First-principles data

r²SCAN gives a Zn atom (bonded to 6 O; 3.73 Å from the defect) at an O vacancy holding one H (charge -1; as H on metal; the missing O was bonded to 2 Ga and 2 Zn; nearest metals Ga at 1.1 Å, Ga at 1.7 Å, Zn at 2.3 Å, Zn at 2.4 Å and Zn at 3.5 Å) in amorphous Ga-Zn oxide (Ga:Zn = 1:1) (remark: not checked against measurements; a learned potential made the glass; metals trap two of the electrons; without the cell's charged background, about 0.2 eV higher per unit of positive charge; with the core hole its sign may differ) an initial-state Zn 1s core-level shift (CLS) from the mean Zn binding energy in the defect-free film of -0.51 eV and an initial-state Zn 1s core-level binding energy shift relative to the same atom in the defect-free structure of 0.12 eV. r²SCAN predicts that a Zn atom (bonded to 4 O; 2.57 Å from the defect) (the higher in shift of 2 such) at interstitial H (charge +1; as a hydroxyl; nearest metals Zn at 2.3 Å, Zn at 2.3 Å, Zn at 2.5 Å, Zn at 2.6 Å and Zn at 2.6 Å) in amorphous Ga-Zn oxide (Ga:Zn = 1:5) (remark: not checked against measurements; a learned potential made the glass; without the cell's charged background, about 0.2 eV higher per unit of positive charge; with the core hole its sign may differ) has an initial-state Zn 1s core-level shift (CLS) from the mean Zn binding energy in the defect-free film of 0.37 eV and an initial-state Zn 1s core-level binding energy shift relative to the same atom in the defect-free structure of 0.09 eV. r²SCAN predicts that a Zn atom (bonded to 4 O; 3.35 Å from the defect) (the higher in shift of 2 such) at an O vacancy (charge 0; the missing O was bonded to 2 In and 2 Zn; nearest metals In at 1.7 Å, Zn at 1.9 Å, Zn at 2.1 Å, In at 2.9 Å and Zn at 3.2 Å) in amorphous In-Zn mixed oxide with a molar In-to-Zn ratio of 1:5 (remark: not checked against measurements; a learned potential made the glass; it may ionize in a larger cell; with the core hole its sign may differ) has an initial-state Zn 1s core-level shift (CLS) from the mean Zn binding energy in the defect-free film of 0.10 eV and an initial-state Zn 1s core-level binding energy shift relative to the same atom in the defect-free structure of 0.13 eV.